Computed values

With r2SCAN+rVV10, we obtain for rhombohedral Ba$_3$W$_2$O$_9$ (11$\bar{2}$0) on a TiO$_2$ (100) [P4$_2$/mnm] substrate a work of separation of 0.673 J/m², a shortest distance across of 1.75 Å and an interface dipole of -2.29 eV.